First-principles data

PBE run on ammonium bromide [P4/nmm] finished: total magnetic moment per atom = 0.00 μB per atom